{"formula": "beta-Si3N4", "case": "Zn at the Si position (ZnSi), most stable geometry for each charge state", "xc": "DFT-r2SCAN", "remark": "the supercell may bias an open shell's anisotropy; not checked against measurements", "dE_f/dε for biaxial strain in the (001) plane, tension positive, q = 0 [meV/%]": -236, "strain derivative of the defect formation energy for uniaxial stress along [100] (tensile strain positive), charge state 0, minimum over defect orientations [meV/%]": -113, "maximum ∂E_form/∂ε over orientations, uniaxial tension along [100] with lateral relaxation, charge state 0 [meV/%]": -30}
{"formula": "alpha-Al2O3", "sg": "R-3c, rhombohedral", "case": "Cl-vacancy pair (ClO–VO), most stable geometry for each charge state", "xc": "DFT-HSE06", "remark": "the supercell may bias an open shell's anisotropy; not checked against measurements", "dE_f/dε for biaxial strain in the (001) plane, tension positive, q = 0 [meV/%]": -346, "strain derivative of the defect formation energy for uniaxial stress along [100] (tensile strain positive), charge state 0, minimum over defect orientations [meV/%]": -147, "maximum ∂E_form/∂ε over orientations, uniaxial tension along [100] with lateral relaxation, charge state 0 [meV/%]": -81}
{"formula": "monoclinic HfO2", "sg": "P21/c", "case": "Te on O's site, in its lowest form at each charge", "xc": "DFT-HSE06", "remark": "the supercell may bias an open shell's anisotropy; not checked against measurements", "change in formation energy per unit tensile biaxial strain in the (001) plane for charge state -1 with the Fermi level at the valence band maximum [meV/%]": -499, "strain derivative of the defect formation energy under uniaxial tension along [100], charge state -1, Fermi level at the VBM [meV/%]": -133}
{"formula": "monoclinic ZrO2", "sg": "P21/c, monoclinic", "case": "Nb at the Zr position (NbZr), most stable geometry for each charge state", "xc": "DD-r2SCAN", "remark": "the supercell may bias an open shell's anisotropy; not checked against measurements", "dE_f/dε for biaxial strain in the (001) plane, tension positive, q = 0 [meV/%]": 49, "slope of defect formation energy vs. axial tensile strain, uniaxial stress in the [100] direction, q = 0 [meV/%]": 9}
{"formula": "Ga1 In1 O4 Zn1", "sg": "P2/m, monoclinic", "case": "W at the Ga position (WGa), ordered cation sublattice, most stable configuration taken separately for each charge state", "xc": "DD-r2SCAN", "remark": "the supercell may bias an open shell's anisotropy; not checked against measurements", "change in formation energy per unit tensile biaxial strain in the (001) plane for charge state +1 with the Fermi level at the valence band maximum [meV/%]": 34, "strain derivative of the defect formation energy under uniaxial tension along [100], charge state +1, Fermi level at the VBM [meV/%]": 8}